Simulation summary

We ran r2SCAN on tetragonal Be$_3$Fe in No. 123 (uniaxially strained by -0.8% along [110]) (remark: not the ground state) and found that its electronic density of states near the Fermi level (within about 0.4 eV) is 0.348 states/eV per atom, its Γ-point frequency of the computational cell's topmost phonon branch is 618.8 cm⁻¹, its largest local spin magnetic moment μ$_{spin}$ is 1.687 Bohr magnetons, its total energy per atom referenced to zero strain is 0.440 meV/atom and its uniaxial tensile stress (negative in compression) is -1.959 GPa.